crystal; space group; case; functional; remark; κ_lat at room temperature with defect-induced IFC changes alone (defect mass set to zero) [W/m-K]
4H-SiC; P63mc; interstitial Mo, 4H polytype, neutral, 1e20 defects/cm³, averaged over directions; PBEsol (partly with r2SCAN force constants) + T-matrix and Boltzmann transport; "the same calculation in r2SCAN missed its lab check; from a small supercell, whose images affect the defect strongly; the force constants are rough"; 241